Calculated properties

| compound | space group | case | theory | remark | CBM depth below vacuum [eV] |
|---|---|---|---|---|---|
| BrK3O | P4/mbm | (100) slab, slab thickness = 10.9 Å | r²SCAN | - | 0.64 |
| MgO4Zn3 | I4/mmm | (100) slab, slab thickness = 10.6 Å | HSE | - | 2.88 |
| BrHHfSe | R3m | two-dimensional (2D) nanosheet, 2L | rev-vdW-DF2 | doubtful | 5.35 |
| Hf2S3Se3Zr | P31m | two-dimensional (2D) nanosheet, 3L | HSEsol+SOC | doubtful | 5.09 |
| FPRuSr | P4/nmm | (100) slab, slab thickness = 4.0 Å | vdW-DF3-opt1 | - | 4.09 |
| AgS2Y | P-42_1m | (001) slab, slab thickness = 4.1 Å | r²SCAN+SOC | - | 3.35 |
| AgAlMg2S4 | I-42m | (100) slab, slab thickness = 5.7 Å | PBEsol+D3(BJ) | - | 4.26 |
| Mg2C3 | Pnnm | (100) surface, 10.5 Å film | r²SCAN | - | 3.27 |
| Cs2I3K | - | film with its surfaces parallel to the (11-20) planes, approximately 10 Å thick, {110} in cubic notation | HSE | - | 1.40 |
| CuC2NH2Br | P-1 | two-dimensional (2D) nanosheet, 2L | rVV10 | - | 3.89 |
| Sb2Sc2Se3Te3 | Cm | two-dimensional (2D) nanosheet, 2L | r²SCAN+D3(BJ) | doubtful | 3.99 |
| BiInTe | Pnma | (010) slab, slab thickness = 6.7 Å | HSE | - | 3.79 |